First-principles data

CaF₆NaSc (space group No. 147); r2SCAN; D_calc 3.68 g/cm^3; cohesive energy Ec 5.35 eV per atom
AlPt₂Ta (space group No. 194); PBE; D_calc 15.04 g/cm^3; decomposition energy (negative if stable) 71 meV atom⁻¹; cohesive energy Ec 6.43 eV per atom; electronic density of states at the Fermi level N(EF) 0.61 per eV per atom
B₂KOs₂ (space group No. 139); r2SCAN; enthalpy of formation 0.0 eV per atom
Y2Au3Si (space group Cm); r2SCAN; mean atomic volume 21 A^3/atom